Simulation summary

* Ta3Rh5 in Amm2, on the lattice of Mo3Rh5: HSE12 theoretical energy gap 0.00 eV
* LaAlSe2 in Pmn21: HISS theoretical energy gap 1.83 eV
* ordered CuIn₀.₅Ga₀.₅S₂ in #82, -0.75% uniaxial deformation along [110]: HSE06 theoretical energy gap 1.73 eV
* Al₂Se₃ in #44: r2SCAN theoretical energy gap 2.02 eV; vs measured: Al2Se3 (wurtzite, P63mc): band gap 3.1 eV (298 K)
* Ta₅Rh in #123, (001)-plane biaxial strain: -2%: HSE12 theoretical energy gap 0.00 eV
* 4H-SiC, at 7.5 GPa: PBEsol+D3(BJ) theoretical energy gap 2.18 eV; vs measured: SiC (4H, P63mc) at ambient pressure: band gap 3.27 eV (298 K)
* CaAgRhH₆ in #216, +1.5% uniaxial deformation along [001]: DD-r2SCANH theoretical energy gap 3.91 eV
* GeSbAs₂ in #8: HSE06 theoretical energy gap 0.00 eV
* alpha-NaAlO₂: WC theoretical energy gap 4.98 eV
* Zr₂CuAs₄ in #115, (001)-plane biaxial strain: -1.5%: PBEsol theoretical energy gap 0.00 eV
* Ga₂AlP₂Bi in #44: PBEsol+D3(BJ) theoretical energy gap 0.00 eV
* Ba₆Se₃TeS₂ in #12: HSE06 theoretical energy gap 2.67 eV